| Formula | Symmetry | Case | Theory | Workfunction [eV] |
|---|---|---|---|---|
| Co3Ga | P4/mmm | (001) surface | r²SCAN | 4.46 |
| Ti4GaB7 | Cmcm | (010) surface | r²SCAN | 3.68 |